| formula | symmetry | system | method | remark | result |
|---|---|---|---|---|---|
| FeN | I4/mmm | - | HSE03 | - | magnetic moment per atom 0.00 μB/atom |
| SrSc2S4 | I422 | - | EV93 | - | calculated E_gap 2.10 eV |
| CdNbAu2 | P4/mmm | - | GGA-PBEsol | - | lowest optical phonon frequency at Γ (imaginary shown as negative) 74.92 cm^-1 |
| Y2Cu2Sn | P2/m | - | HISS | - | calculated E_gap 0.00 eV |
| Au2ZnGeSe4 | I-4 | - | HSE | doubtful: the gap is so narrow that the bands may be inverted | electron effective mass 0.03 m0 |
| CdHgBe4S6 | P3m1 | - | r²SCAN | - | lowest optical phonon frequency at Γ (imaginary shown as negative) 19.36 cm^-1 |
| Ru2Ga3 | I4/mmm | +1.5% uniaxial strain along [100] | HSE | - | D(E) averaged from about 0.2 eV below to about 0.2 eV above EF 0.267 states/eV per atom; E_strain 2.322 meV per atom; uniaxial stress (tension positive) 3.561 GPa |
| SnIn2S2Te2 | R3m | - | LDA | - | calculated E_gap 0.00 eV |